Q: What does r2SCAN+U+rVV10 give for K₂Mo₂O₅(C₂O₄)₂·2H₂O (No. 14)?
A: The computed VBM–CBM gap is 3.11 eV.